Calculated properties

| crystal | system | functional | remark | ΔΦ (vacuum level shift, no band bending) [eV] |
|---|---|---|---|---|
| hydroxylated rutile SnO2(110), with 4.7 terminal OH and 4.7 bridging OH per nm² | ordered monolayer of the aminosilane C14H16F17NSi (O-H* + R-SiMe2(NMe2) → O-SiMe2R* + HNMe2, R = 1H,1H,2H,2H-perfluorodecyl), packing density 3.11 molecules/nm², 2 per supercell | optB88-vdW on rev-vdW-DF2 geometries | this kind of calculation missed its lab check; sensitive to the slab's thickness; such changes were mostly too negative | 0.93 |